According to r2SCAN, Au2 C3 N3 Sc8 (space group P-3m1, #164) has a ρλ figure of merit along the worst transport axis of 323 ×10⁻¹⁶ Ω m².

At the r2SCAN level, Ca2ScHfO6 (space group P21/c) shows a ρλ figure of merit along the worst transport axis of 55.0 ×10⁻¹⁶ Ω m² and a spin polarization of the current of -100 %.

At the r2SCAN level, Ga4 La1 Y2 (space group Immm, #71) shows a ρλ figure of merit along the worst transport axis of 40.7 ×10⁻¹⁶ Ω m².

At the r2SCAN level, Ba3Pd9SbP2 (space group P-3m1) shows a ρλ figure of merit along the worst transport axis of 52.4 ×10⁻¹⁶ Ω m².

According to r2SCAN, Au4 Mg1 Sc2 Y1 (space group R-3m, #166) has a ρλ figure of merit along the worst transport axis of 20.4 ×10⁻¹⁶ Ω m².

At the r2SCAN level, In2 Ni9 Sc1 (space group R-3m, #166) shows a ρλ figure of merit along the worst transport axis of 12.6 ×10⁻¹⁶ Ω m² and a spin polarization of the current of 14 %.

According to r2SCAN, Na1 Rh6 Si4 (space group P-6m2, #187) has a ρλ figure of merit along the worst transport axis of 31.6 ×10⁻¹⁶ Ω m².

According to r2SCAN, Ni1 Zn15 (space group P-6m2, #187) has a ρλ figure of merit along the worst transport axis of 13.5 ×10⁻¹⁶ Ω m².

At the r2SCAN level, ordered TiTa0.5Nb0.5C2 (space group P2/m, #10) shows a ρλ figure of merit along the worst transport axis of 10.2 ×10⁻¹⁶ Ω m².

At the r2SCAN level, Al1 Co1 Sc3 (space group C2/m, #12) shows a ρλ figure of merit along the worst transport axis of 59.1 ×10⁻¹⁶ Ω m².

At the r2SCAN level, Ca1 La1 Pt1 (space group P4/mmm, #123) shows a ρλ figure of merit along the worst transport axis of 34.2 ×10⁻¹⁶ Ω m².

At the r2SCAN level, Ga1 Sc5 Sn3 (space group P63/mcm, #193) shows a ρλ figure of merit along the worst transport axis of 29.4 ×10⁻¹⁶ Ω m².

According to r2SCAN, Ca2Ir2GaSn3 (space group Cm) has a ρλ figure of merit along the worst transport axis of 22.8 ×10⁻¹⁶ Ω m².

At the r2SCAN level, Ga4 Mg3 Rh2 (space group C2/m, #12) shows a ρλ figure of merit along the worst transport axis of 18.5 ×10⁻¹⁶ Ω m².

At the r2SCAN level, Pt9 Ti2 Y1 (space group P4/mmm, #123) shows a ρλ figure of merit along the worst transport axis of 33.7 ×10⁻¹⁶ Ω m².

At the r2SCAN level, Ag3 Au1 Zn4 (space group I4/mmm, #139) shows a ρλ figure of merit along the worst transport axis of 9.62 ×10⁻¹⁶ Ω m².

At the r2SCAN level, Co3 Ge1 Si2 (space group P6/mmm, #191) shows a ρλ figure of merit along the worst transport axis of 49.3 ×10⁻¹⁶ Ω m².

At the r2SCAN level, Ag5 Ca1 Ga7 (space group Imm2, #44) shows a ρλ figure of merit along the worst transport axis of 18.6 ×10⁻¹⁶ Ω m².

According to r2SCAN, Ag1 Ca4 Ga3 (space group Pmm2, #25) has a ρλ figure of merit along the worst transport axis of 78.1 ×10⁻¹⁶ Ω m².

At the r2SCAN level, Zr2CO (space group R-3m) shows a ρλ figure of merit along the worst transport axis of 29.2 ×10⁻¹⁶ Ω m².

At the r2SCAN+U level, As1 Mn1 O6 Rh1 (space group P-31c, #163) shows a ρλ figure of merit along the worst transport axis of 41.9 ×10⁻¹⁶ Ω m² and a spin polarization of the current of 100 %.

According to r2SCAN, Ag6 La2 Sr1 (space group P6/mmm, #191) has a ρλ figure of merit along the worst transport axis of 19.8 ×10⁻¹⁶ Ω m².

According to r2SCAN+U, Ag1 F4 Ni1 (space group Cmmm, #65) has a ρλ figure of merit along the worst transport axis of 107 ×10⁻¹⁶ Ω m² and a spin polarization of the current of 100 %.

According to r2SCAN, Ni2 Pd1 Sc2 (space group P4/mbm, #127) has a ρλ figure of merit along the worst transport axis of 14.6 ×10⁻¹⁶ Ω m².